Computed values

According to r²SCAN, a Zn atom (bonded to 4 O; 2.98 Å from the defect) at an O vacancy (charge +2; the missing O was bonded to 1 In and 2 Zn; nearest metals In at 2.1 Å, Zn at 2.3 Å, Zn at 3.0 Å, Ga at 3.3 Å and Zn at 3.4 Å) in amorphous In-Ga-Zn oxide (In:Ga:Zn = 1:3:6) (remark: such values missed their lab check; a learned potential made the glass) has a QCC C_Q for Zn-67 of 15.6 MHz and an EFG tensor asymmetry of 0.72.
At the HSE06 on r2SCAN geometries level, a Zn atom (bonded to 4 O; 3.86 Å from the defect) at interstitial H (charge -1; as a hydroxyl; nearest metals Zn at 2.5 Å, In at 2.9 Å, Ga at 3.3 Å, Ga at 3.4 Å and Zn at 3.6 Å) in InGaZnO4 (amorphous, low density, 4.75 g/cm³) (remark: such values missed their lab check; a learned potential made the glass; it may ionize in a larger cell; metals trap two of the electrons, and in HSE06 such forms are almost never as stable as charge +1) shows a QCC C_Q for Zn-67 of 10.6 MHz.
According to LAK on r2SCAN geometries, a Zn atom (bonded to 4 O; 2.38 Å from the defect) at interstitial H (charge -1; as a hydroxyl; nearest metals Zn at 2.4 Å, Zn at 2.4 Å, Zn at 2.6 Å, In at 2.6 Å and In at 2.7 Å) in amorphous InGaZnO_x (In/Ga/Zn molar ratio 3/1/2) (remark: such values missed their lab check; a learned potential made the glass; it may ionize in a larger cell; metals trap two of the electrons, and in HSE06 such forms are almost never as stable as charge +1) has a QCC C_Q for Zn-67 of 11.4 MHz.
According to HSE06 on r2SCAN geometries, a Zn atom (bonded to 5 O; to 4 O without the defect; 2.50 Å from the defect) at an O vacancy holding two H (charge +2; as one H on metal and a hydroxyl; the missing O was bonded to 4 Zn; nearest metals Zn at 2.0 Å, Zn at 2.3 Å, Zn at 2.3 Å, Zn at 2.3 Å and Zn at 3.5 Å) in amorphous InGaZnO_x (In/Ga/Zn molar ratio 1/1/4) (remark: such values missed their lab check; a learned potential made the glass) has a QCC C_Q for Zn-67 of -14.0 MHz.
At the HSE06 on r2SCAN geometries level, a Zn atom (bonded to 4 O; 3.50 Å from the defect) at an O vacancy (charge 0; the missing O was bonded to 3 In; nearest metals In at 1.8 Å, In at 1.9 Å, In at 2.7 Å, Zn at 3.0 Å and Zn at 3.3 Å) in a-InZnO (In:Zn = 1:1) (remark: such values missed their lab check; a learned potential made the glass) shows a QCC C_Q for Zn-67 of 28.7 MHz.
At the LAK on r2SCAN geometries level, a Zn atom (neighbours O at 1.89, 1.91, 1.94 and 2.01 Å; nearest metal Ga at 2.86 Å; 3.48 Å from the defect) at an O vacancy (charge +2; the missing O was bonded to 1 In and 3 Zn; nearest metals Zn at 1.8 Å, Zn at 2.7 Å, In at 3.1 Å, Zn at 3.5 Å and Ga at 3.6 Å) in amorphous InGaZnO_x (In/Ga/Zn molar ratio 2/1/2) (remark: such values missed their lab check; a learned potential made the glass; includes a lasting rearrangement of the glass) shows a QCC C_Q for Zn-67 of 20.6 MHz and an EFG tensor asymmetry of 0.27.
According to r²SCAN, a Zn atom (bonded to 4 O; 3.65 Å from the defect) (the lower in coupling of 2 such) at an O vacancy holding two H (charge +2; as one H on metal and a hydroxyl; the missing O was bonded to 2 Ga and 2 Zn; nearest metals Ga at 1.8 Å, Zn at 2.6 Å, Zn at 2.9 Å, Ga at 3.0 Å and Zn at 3.1 Å) in a-GaZnO (Ga:Zn = 1:1) (remark: such values missed their lab check; a learned potential made the glass) has a QCC C_Q for Zn-67 of -29.5 MHz and an EFG tensor asymmetry of 0.79.
At the LAK on r2SCAN geometries level, a Zn atom (bonded to 4 O at 1.93 to 2.01 Å) in amorphous InGaZnO_x (In/Ga/Zn molar ratio 4/2/3) (pristine, quenched model 1) (remark: such values missed their lab check; a learned potential made the glass; the sign means little, as η is near 1) shows a QCC C_Q for Zn-67 of 14.1 MHz.
According to r2SCAN with semicore states, a Zn atom (bonded to 4 O at 1.88 to 2.03 Å) in amorphous In-Ga-Zn oxide (In:Ga:Zn = 1:1:2) (defect-free, quenched sample 6) (remark: such values missed their lab check; a learned potential made the glass) has a QCC C_Q for Zn-67 of -26.4 MHz.
According to HSE06 on r2SCAN geometries, a Zn atom (bonded to 4 O; 3.98 Å from the defect) at interstitial H (charge -1; as H on metal; nearest metals Ga at 1.5 Å, Zn at 2.6 Å, Ga at 3.0 Å, Ga at 3.0 Å and Ga at 3.1 Å) in amorphous InGaZnO_x (In/Ga/Zn molar ratio 1/3/2) (remark: such values missed their lab check; a learned potential made the glass; usually not the lowest form at this charge) has a QCC C_Q for Zn-67 of 11.1 MHz.
At the r²SCAN level, a Zn atom (bonded to 4 O at 1.93 to 2.01 Å) (the higher in coupling of 2 such) in amorphous In-Zn oxide (In:Zn = 1:5) (defect-free, quenched sample 1) (remark: such values missed their lab check; a learned potential made the glass) shows a QCC C_Q for Zn-67 of 25.0 MHz and an EFG tensor asymmetry of 0.38.
At the HSE06 on r2SCAN geometries level, a Zn atom (bonded to 4 O at 1.89 to 2.09 Å) in amorphous In-Ga-Zn oxide (In:Ga:Zn = 5:1:6) (defect-free, quenched sample 3) (remark: such values missed their lab check; a learned potential made the glass) shows a QCC C_Q for Zn-67 of 21.3 MHz.
At the HSE06 on r2SCAN geometries level, a Zn atom (bonded to 4 O; 3.62 Å from the defect) at interstitial H (charge +1; as a hydroxyl; nearest metals In at 2.4 Å, In at 2.7 Å, In at 2.8 Å, In at 2.9 Å and In at 3.3 Å) in a-InZnO (In:Zn = 2:1) (remark: such values missed their lab check; a learned potential made the glass) shows a QCC C_Q for Zn-67 of 21.5 MHz.
According to r²SCAN, a Zn atom (bonded to 4 O; 2.50 Å from the defect) at interstitial H (charge -1; as a hydroxyl; nearest metals Ga at 2.4 Å, Zn at 2.5 Å, Zn at 2.5 Å, Zn at 2.6 Å and Zn at 3.0 Å) in a-GaZnO (Ga:Zn = 1:5) (remark: such values missed their lab check; a learned potential made the glass; it may ionize in a larger cell; metals trap two of the electrons, and in HSE06 such forms are almost never as stable as charge +1; includes a lasting rearrangement of the glass) has a QCC C_Q for Zn-67 of -15.2 MHz and an EFG tensor asymmetry of 0.55.
According to HSE06 on r2SCAN geometries, a Zn atom (bonded to 4 O; 3.72 Å from the defect) at interstitial H (charge -1; as a hydroxyl; nearest metals Ga at 2.4 Å, Ga at 2.7 Å, In at 2.7 Å, Ga at 2.8 Å and Ga at 3.1 Å) in amorphous In-Ga-Zn oxide (In:Ga:Zn = 2:1:1) (remark: such values missed their lab check; a learned potential made the glass; the structure isn't a minimum in HSE06; it may ionize in a larger cell; metals trap two of the electrons, and in HSE06 such forms are almost never as stable as charge +1) has a QCC C_Q for Zn-67 of -14.8 MHz.
At the HSE06 on r2SCAN geometries level, a Zn atom (bonded to 4 O; 3.74 Å from the defect) at interstitial H (charge -1; as H on metal; nearest metals Zn at 1.6 Å, Zn at 1.8 Å, In at 2.2 Å, Zn at 2.6 Å and Zn at 3.4 Å) in a-InZnO (In:Zn = 1:3) (remark: such values missed their lab check; a learned potential made the glass; usually not the lowest form at this charge; includes a lasting rearrangement of the glass) shows a QCC C_Q for Zn-67 of 20.4 MHz.
According to r²SCAN, a Zn atom (bonded to 5 O at 1.88 to 2.32 Å) in amorphous InGaZnO_x (In/Ga/Zn molar ratio 1/2/1) (pristine, quenched model 2) (remark: such values missed their lab check; a learned potential made the glass) has a QCC C_Q for Zn-67 of -23.3 MHz and an EFG tensor asymmetry of 0.30.